First-principles data

compound & space group & functional & remark & result \\
\hline
Nb4NiC2 & Cmcm & r2SCAN meta-GGA & - & E_form -0.53 eV per atom \\
Ba2MgPtAu & P4/nmm, no. 129 & r2SCAN meta-GGA & - & electronic density of states at the Fermi level N(E_F) 0.62 per eV per atom \\
B4H10 & P21/c & r²SCAN+rVV10 shifted to the HSE06 gap & - & photon energy hν at the 1 per micron onset of direct absorption 7.52 eV; calculated absorption onset energy minus bandgap 0.26 eV; photon energy hν at the 10 per micron onset of direct absorption 7.65 eV; coefficient of direct absorption for 589 nm light 0.00 per μm; maximum theoretical PV efficiency for a 0.5-micrometer-thick absorber (direct absorption only) 0.0 % \\
C9H16N3O2P & P2_1, no. 4 & r²SCAN+rVV10 & - & elastic tensor component C11 23.5 GPa; elastic tensor component C12 7.9 GPa; elastic tensor component C13 8.2 GPa; elastic tensor component C22 24.9 GPa; elastic tensor component C23 13.5 GPa; elastic tensor component C33 19.1 GPa \\
NpHCl5 & C2/c, no. 15 & r²SCAN+rVV10 & - & hole effective mass parallel to the layers 3.1 m0; m_h* (DOS) 3.8 m0; hole effective density of states (Nv) at room temperature 1.9e+20 cm^-3; splitting between the top valence band and the next same-spin band 0.05 eV; energy separation between the spin-up and spin-down valence-band maxima 1.13 eV \\
Tl2GdP2S7 & C2/m, no. 12 & r²SCAN+rVV10 shifted to the HSE06 gap & - & static index of refraction (electronic only) 2.42; ion-clamped dielectric constant 5.84; 589 nm refractive index 2.54; zero-frequency electronic birefringence Δn(0) 0.115; birefringence Δn at 589 nm 0.129; Abbe number (ν_d) 15 \\
WMnFe4 & F-43m, no. 216 & r2SCAN meta-GGA & - & Im ε_inter at ħω = 3 eV 21; Im ε_inter at ħω = 5 eV 10 \\
BaSm2Sc2O7 & P4_2/mnm, no. 136 & r2SCAN meta-GGA & 4f levels left out & calculated lowest direct bandgap 4.20 eV \\
CaLa2BiN & P4/mmm, no. 123 & r²SCAN+rVV10 & - & electric field gradient (EFG) V_zz at nitrogen nuclei 2.86 ×10²¹ V/m²; EFG asymmetry parameter η at the N site 0.00; magnitude of e²qQ/h at the N site 1.41 MHz; highest pure quadrupole resonance frequency of nitrogen 1.06 MHz \\
La8AsTe4S3 & R-3m & r²SCAN+rVV10 & - & S 3p partial density of states at the Fermi level per eV per S atom 0.030 \\
TiCuAl & P-62m, no. 189 & r2SCAN meta-GGA & - & magnitude of e²qQ/h at the Al site 4.52 MHz; highest pure quadrupole resonance frequency of aluminum 1.27 MHz \\
KGaBr4 & R3c & r²SCAN+rVV10 & - & closest Ga–Br contact distance 2.33 Å; closest K–Br contact distance 3.27 Å \\
Sc4BBr2Cl3 & C2/m, no. 12 & r2SCAN meta-GGA & - & Im ε_inter at ħω = 0.5 eV 4.8; Im ε_inter at ħω = 0.75 eV 0.62; Im ε_inter at ħω = 1 eV 0.53; Im ε_inter at ħω = 1.25 eV 0.79; Im ε_inter at ħω = 1.5 eV 2.7; Im ε_inter at ħω = 2 eV 7.7 \\
V2MoB2 & P4/mbm, no. 127 & r2SCAN meta-GGA & - & magnitude of e²qQ/h at the Mo site 1.02 MHz; highest pure quadrupole resonance frequency of molybdenum 0.306 MHz; electric field gradient (EFG) V_zz at boron nuclei 0.32 ×10²¹ V/m²; EFG asymmetry parameter η at the B site 0.78; magnitude of e²qQ/h at the B site 0.311 MHz; highest pure quadrupole resonance frequency of boron 0.171 MHz \\
PbAcTaO6 & P-31c, no. 163 & r2SCAN meta-GGA & - & m_h* (ab plane) 7.0 m0; effective hole mass along the crystallographic c axis 3.8 m0 \\
LaFe3Si2 & P6_3/mmc, no. 194 & r2SCAN meta-GGA & - & electric field gradient (EFG) V_zz at lanthanum nuclei -5.78 ×10²¹ V/m²; EFG asymmetry parameter η at the La site 0.00; magnitude of e²qQ/h at the La site 28.8 MHz; highest pure quadrupole resonance frequency of lanthanum 6.17 MHz; electric field gradient (EFG) V_zz at silicon nuclei 0.02 ×10²¹ V/m² \\
Ac2AlN3 & Cmce & r2SCAN meta-GGA & - & closest Al–N contact distance 1.85 Å; closest Ac–N contact distance 2.56 Å \\
Rh4InAs3 & Imm2, no. 44 & r2SCAN meta-GGA & - & average Bader volume per Rh atom 16.5 Å3; average Bader volume per In atom 17.3 Å3; average Bader volume per As atom 16.0 Å3 \\
ordered MgSe0.5S0.5 & P-4m2, no. 115 & r2SCAN meta-GGA & - & elastic tensor component C11 87.2 GPa; elastic tensor component C12 29.1 GPa; elastic tensor component C13 47.3 GPa; elastic tensor component C33 67.9 GPa; elastic tensor component C44 28.5 GPa; elastic tensor component C66 11.0 GPa \\
ScCuZn2 & F-43m & r2SCAN meta-GGA & - & plasma frequency 5.22 eV; RMS Fermi velocity 6.54 ×10⁵ m/s; ρ_0 × λ 12.4 ×10⁻¹⁶ Ω m² \\
Sr5PtAg2 & C2/c, no. 15 & r2SCAN meta-GGA & - & electronic density of states at the Fermi level N(E_F) 0.55 per eV per atom \\
BiCu2S3 & Fdd2, no. 43 & r2SCAN meta-GGA & - & ρλ along the worst axis 54.5 ×10⁻¹⁶ Ω m² \\
C6H6Au2N4Sn & C2/c, no. 15 & r²SCAN+rVV10 & - & elastic tensor component C46 -1.5 GPa \\
AuTiS2 & R-3m, no. 166 & r2SCAN meta-GGA & - & E_form -1.06 eV per atom \\